Formula & Symmetry & Case & Method & Vacuum work function [eV] \\
\hline
La3Ga2Ge4 & C2/m & (110) surface, 12.0 Å film & DFT (r2SCAN) & 3.52 \\